1. N_O substitutional defect near the amorphous SiO2–amorphous InGaZnO4 interface, model 2, 1.5 Å into the amorphous InGaZnO4 from interface 1: TASK (remark: one site in one model; the glass itself may hold the carrier; the same calculation in HSE06 missed its lab check) +1/0 CTL referenced to the VBM of amorphous InGaZnO4 0.67 eV, 0/-1 CTL referenced to the VBM of amorphous InGaZnO4 1.68 eV
2. substitutional aluminum (Al_Ga) with additional fluorine near the a-Al2O3/a-InGaZnO4 heterointerface, 2.2 Å into the amorphous InGaZnO4 from interface 1: DFT-HSE06 (remark: one site in one model; an unsure charge correction; this method missed its lab check) +1/-1 CTL referenced to the VBM of amorphous InGaZnO4 1.08 eV